Simulation summary

Q: What does DFT-PBEsol give for Sn3Pb3Cd2S8 (Pmm2, No. 25)?
A: The excess enthalpy over a mechanical mixture of Pmm2 Pb5Sn3S8 and Pmm2 Cd5Sn3S8 is 18.12 meV/atom.